r2SCAN+rVV10 run on TlGaSe2 (Cc) finished: computed bandgap energy = 1.59 eV [experiment: TlGaSe2 (monoclinic, C2/c): band gap 1.95 eV (indirect)]
r2SCAN run on NaEuNb2O6 (Fm-3m) finished: calculated density = 5.97 g/cm^3, energy above the lowest-energy combination of other phases = 9 meV per atom, cohesive energy (E_coh) = 6.24 eV per atom, N(EF) = 0.23 per eV per atom
r2SCAN run on triclinic Mg2O4Ta (P1) finished: V/N = 11.3 A^3/atom
r2SCAN run on PtHfIrO6 (Pmn21) finished: V/N = 11.3 A^3/atom